Computed values

Q: What does r2SCAN give for an extra Au atom in amorphous Ni60Nb40 (relaxed from the largest voids, mean over sites) (remark: not checked against measurements; a learned potential made the glass)?
A: The solution energy (against bulk Au) is 0.86 eV and the solution energy at the easiest hop's saddle (against bulk Au) is 2.02 eV.

Q: What does r2SCAN give for interstitial C in ZrSi2 (Cmcm) (most stable site, C next to 3 Si and 2 Zr, C taken from diamond) (remark: not checked against measurements)?
A: The solution energy (without zero-point energy) is 2.67 eV.